Compound  Space group  Case  Method  Calculated Eg [eV]  observed
AgBO2  C2/c  -  evGW@r2SCAN  4.19  -
H1 Na1 Se1 Zn1  #166  -  LDA  1.83  -
Ag2 B1 In1 Se4  #82  -  PBEsol  0.45  -
As4 Co1 Ni1 W2  #164  -  PBEsol+DMFT  0.00  -
Rh2O3(II)-type Ga₂O₃  -  +0.5% biaxial strain parallel to (010)  r²SCAN  3.18  unstrained Ga2O3 (β): band gap 4.6 eV (bulk sample, REELS)
At2 Cs2 K1 Na1 O1  #71  -  LDA  1.12  -
Ti3Se2Te4  P-3m1  -  HSE06+D3(BJ)  0.00  -
In4 N1 P3  #160  -  r2SCAN-L  0.00  -
Hf1 O4 Sn1  #47  fixed SnGeO₄ cell  PBEsol  3.25  -
Eu2 Ge6 Pd1 Pt1  #38  -  PBEsol+U  0.00  -
Br1 Ca4 I1 N2  #166  -  LDA  2.04  -
rhombohedral Bi2Te3  R-3m  at 3 GPa  HSE06+D3(BJ)  0.62  Bi2Te3 (R-3m) at ambient pressure: band gap 0.15 eV (0 K)
Ca1 Rh1 Si5  #123  -  HSE06  0.00  -
Au1 O2 Sr1  #166  -  HSE06  0.00  -
Li1 O6 Ru1 Sb2  #146  -  rVV10  0.00  -
GeSiC2  P-4m2  +2.4% biaxial strain in the (001) plane, other dimensions held  WC  1.56  -
Ca1 Se2 Sn1  #166  -  r2SCAN0  2.24  -
orthorhombic perovskite BiInO₃  #33  -1.2% biaxial strain parallel to (001)  mBEEF  3.38  -
Ca1 La2 Zn1  #123  -  HISS  0.00  -
Mg1 O2 Zn1  #12  -  HSE06  4.03  Mg0.5Zn0.5O (alloy): band gap 4.5 eV (film)
BSeCl  Amm2  -  HSE06+D3  2.95  -
Cr7 V1  #200  -  HISS  0.00  -
Al6 As5 P1  #21  +1.5% biaxial strain parallel to (001)  OFR2  1.40  -
Cl4 Hg1 Pb2  #12  -  r²SCAN  2.38  -
Al4GaP3Se3  Pmm2  -  HSEsol  1.68  -
LaGaSe2  P21/m  -  HSE12  2.10  -
Cu2HgGeS2Te2  Fmm2  -  r2SCAN+SOC  0.00  -
As4 Be1 Ge2 Mg1  #82  fixed MgBeSi₂As₄ cell  HISS  1.74  -
As4 Ge2 Hg1 Mg1  #82  uniaxial strain ∥ [001]: -1.2%  r²SCAN  0.31  -
Al1 In1 O6 W1  #163  ε_biax = +3% in the (0001) plane, all other strains zero  HSE06  3.76  -
FeMn3B2  Fmm2  -  rMS-RPBEl  0.00  -
BaPbI  R-3m  +3% uniaxial strain along [11-20]  HSEsol  0.00  -